First-principles data

Within HSE06, S3Se7Sn2Zr3 (P3m1) is found to have a calculated minimum direct band gap of 1.660 eV. Within MS-B86bl, Mo3V5 (P4/mmm) (+1.2% uniaxial strain along [001]) is found to have an electronic DOS in a window of about ±0.2 eV centered on the Fermi energy of 1.078 states/eV per atom. Within GAM, F3K3O3Te (R3) is found to have an effective mass of electrons of 0.78 m_0. Within r2SCAN, B3Mn2 (P6_3/mmc) is found to have an average volume per atom of 7.9 Å3/atom.